First-principles data

Task: estimate the SevenNet-l3i5 (machine-learned potential) result for Sr2ZnBi2 in Ibam (+2.4% strain along the [001] axis, no transverse cell relaxation).
Answer: strain energy Es 2.582 meV per atom and σ_uniaxial (tensile > 0) 0.942 GPa

Task: estimate the SevenNet-l3i5 (machine-learned potential) result for BaSrHfTiO6 in Pmm2.
Answer: atomic volume 13.8 Å³ per atom

Q: What does PBE give for Mg3ScAg4 in P4/mmm (P4/mmm configuration, 33% heteroatomic pairs)?
A: The ρ_calc is 5.993 g cm⁻³ and the mean nearest-neighbour (NN) spacing is 2.903 Å.

Q: What does LDA (VWN) give for a sheet of MoSTe (+2% uniaxial strain along a shortest lattice vector)?
A: The electron effective mass m* is 0.63 m0.

Task: estimate the r2SCAN result for HfTiW4 in F-43m ([001], [110] shear strain component = +1.5%).
Answer: density of states within about 0.2 eV of the Fermi energy 0.379 states/eV per atom, strain energy Es 1.317 meV per atom and shear component of the stress tensor 1.617 GPa

Task: estimate the rev-vdW-DF2 result for TaPt2Se6 in P-3m1.
Answer: a-axis length 3.672 Å, lattice parameter c 16.84 Å, ρ_calc 8.821 g cm⁻³ and mean nearest-neighbour (NN) spacing 2.557 Å

Task: estimate the GW (G₀W₀@PBE) result for alpha-quartz SiO2 in P3221 (+2.4% uniaxial strain along [0001]).
Answer: calculated E_gap 8.80 eV
In experiments on unstrained SiO2 (α-quartz, P3121), the band gap is 8.9 eV.

Task: estimate the SCAN result for RuNbN2 in P3m1.
Answer: calculated E_gap 0.00 eV

Task: estimate the PBE result for NaLiSe in F-43m (-0.75% biaxial strain parallel to (001)).
Answer: ρ_calc 2.671 g cm⁻³, mean nearest-neighbour (NN) spacing 2.802 Å, shortest bond length from Na to its first coordination sphere 2.802 Å, maximum first-shell bond length around sodium 2.802 Å and out-of-plane strain normal to (001) 0.452 %

Task: estimate the r2SCAN result for NiZrP2 in P4/nmm.
Answer: bulk modulus 162 GPa

Task: estimate the r2SCAN result for Ag2Cu3Al3 in C2/m (at 2 GPa).
Answer: maximum first-shell bond length around copper 3.237 Å and ΔV/V -1.569 %

Task: estimate the PBEsol result for TaRuCoAl in P4mm (at 4 GPa) (remark: without LO-TO splitting).
Answer: top zone-centre optical mode 385 1/cm